Calculated properties

* Tl3Mg2Cl7 (Cmmm): r2SCAN+rVV10 mean Bader basin volume (Tl) 30.2 Å³, mean Bader basin volume (Mg) 5.3 Å³, mean Bader basin volume (Cl) 28.3 Å³
* Hf3FeC (Cmcm): DFT-r2SCAN mean Bader basin volume (Hf) 15.3 Å³, mean Bader basin volume (Fe) 22.1 Å³, mean Bader basin volume (C) 13.9 Å³
* Rb4AcU3Te8 (R-3m): r2SCAN+rVV10 mean Bader basin volume (Rb) 30.2 Å³, mean Bader basin volume (Ac) 27.3 Å³, mean Bader basin volume (U) 25.2 Å³, mean Bader basin volume (Te) 52.4 Å³
* stannite SnZnAg2Te4: r2SCAN+rVV10 mean Bader basin volume (Ag) 25.0 Å³, mean Bader basin volume (Zn) 17.5 Å³, mean Bader basin volume (Sn) 26.5 Å³, mean Bader basin volume (Te) 39.7 Å³
* monoclinic K2C3O5N4 (#14): DFT-r2SCAN mean Bader basin volume (K) 20.2 Å³, mean Bader basin volume (C) 7.1 Å³, mean Bader basin volume (O) 16.2 Å³, mean Bader basin volume (N) 10.7 Å³
* orthorhombic ZnAg2F4 (#55): DFT-r2SCAN mean Bader basin volume (Ag) 17.8 Å³, mean Bader basin volume (Zn) 8.5 Å³, mean Bader basin volume (F) 12.0 Å³
* monoclinic GaCu3F8 (#4): r2SCAN+U mean Bader basin volume (Cu) 10.4 Å³, mean Bader basin volume (Ga) 6.5 Å³, mean Bader basin volume (F) 13.3 Å³
* trigonal Pt2CaBa3O9 (#164): DFT-r2SCAN mean Bader basin volume (Ba) 22.1 Å³, mean Bader basin volume (Ca) 10.5 Å³, mean Bader basin volume (Pt) 11.4 Å³, mean Bader basin volume (O) 12.5 Å³
* rhombohedral Zn6RhMgSr2 (#166): DFT-r2SCAN mean Bader basin volume (Sr) 21.5 Å³, mean Bader basin volume (Mg) 8.9 Å³, mean Bader basin volume (Rh) 23.9 Å³, mean Bader basin volume (Zn) 23.4 Å³
* trigonal Sn23Rh6Y7 (#164): DFT-r2SCAN mean Bader basin volume (Y) 16.5 Å³, mean Bader basin volume (Rh) 21.5 Å³, mean Bader basin volume (Sn) 25.7 Å³
* orthorhombic FeCu3O6 (#65): r2SCAN+U mean Bader basin volume (Cu) 8.6 Å³, mean Bader basin volume (Fe) 8.0 Å³, mean Bader basin volume (O) 10.9 Å³
* Li2In(HPO4)(PO4) (P21): DFT-r2SCAN mean Bader basin volume (Li) 3.0 Å³, mean Bader basin volume (In) 11.3 Å³, mean Bader basin volume (H) 1.2 Å³, mean Bader basin volume (P) 2.8 Å³, mean Bader basin volume (O) 15.8 Å³
* monoclinic Zr4Sc2N3S3 (#15): DFT-r2SCAN mean Bader basin volume (Sc) 9.7 Å³, mean Bader basin volume (Zr) 13.0 Å³, mean Bader basin volume (N) 13.5 Å³, mean Bader basin volume (S) 21.6 Å³
* monoclinic BaNa4Si2Se6 (#5): r2SCAN+rVV10 mean Bader basin volume (Na) 10.0 Å³, mean Bader basin volume (Ba) 27.7 Å³, mean Bader basin volume (Si) 11.0 Å³, mean Bader basin volume (Se) 41.4 Å³
* monoclinic Ca3Sr (#12): DFT-r2SCAN mean Bader basin volume (Sr) 34.5 Å³, mean Bader basin volume (Ca) 50.3 Å³
* BaInBi (Pnma): r2SCAN+rVV10 mean Bader basin volume (Ba) 31.9 Å³, mean Bader basin volume (In) 30.4 Å³, mean Bader basin volume (Bi) 50.3 Å³